Computed values

Formula  Symmetry  Case  Theory  Result
Hg₂Zn₃S₃Se₂  R3m, No. 160  neutral antisite Se on the S sublattice (site 1 of 3), supercell size: 40 atoms  PBE0  theoretical widest gap near the Fermi level 1.538 eV; theoretical gap between filled and empty levels 1.538 eV
LaNiGeN  P4/nmm, No. 129  (100) surface, 7.6 Å thick film  DFT (PBEsol)  density of states within about 0.2 eV of the Fermi level 0.559 states/eV per atom